DFT results

- intermetallic MoIr (space group P4/mmm, no. 123), (110) surface, d_slab = 7.7 Å: r2SCAN+SOC work function 4.69 eV